Simulation summary

DFT-HSE06 predicts that the (01$\bar{1}$2) surface plane of MnSnF$_{6}$ in R$\bar{3}$ (F termination above 2 F, from the bulk band edges) has a CBM depth below vacuum of 4.82 eV.
r2SCAN+rVV10 predicts that the (101) surface of anti-Ruddlesden–Popper Ba4As2O in I4/mmm (ending in half a plane of BaO over Ba, from the bulk band edges) has a CBM depth below vacuum of 1.28 eV.